DFT results

wurtzite GaN in P63mc, No. 186, F_N-As_N associate, charge +2, Cs symmetry | HSE06 at r²SCAN's lattice | mean bond length d_F–Ga from the defect F to its 3 nearest Ga atoms (72-atom host supercell, 1×1×1 k-mesh): 2.190 angstrom